Simulation summary

When BaCu2Ga in Pmmn is calculated with DFT-r2SCAN, the Ba 5d PDOS at E_F (states/eV/Ba atom) is 0.60, the Cu 3d PDOS at E_F (states/eV/Cu atom) is 0.12, the Ga 4s PDOS at E_F (states/eV/Ga atom) is 0.039 and the Ga 4p PDOS at E_F (states/eV/Ga atom) is 0.73.